Q: What does HSE06 on r2SCAN geometries give for an In atom (with a share of the trapped electrons; neighbours O at 2.06, 2.12, 2.46 and 2.51 Å; nearest metal In at 2.96 Å; 1.78 Å from the defect) at an O vacancy (charge 0; the missing O was bonded to 2 In and 1 Zn; nearest metals In at 1.8 Å, In at 1.9 Å, Zn at 2.0 Å, Ga at 3.0 Å and Zn at 3.4 Å) in amorphous phase of InGaZnO4 (3 K/ps quench) (remark: such values missed their lab check, which had only other elements; a learned potential made the glass; the sign means little, as η is near 1)?
A: The C_Q(¹¹⁵In) is 352 MHz and the η (EFG) is 0.97.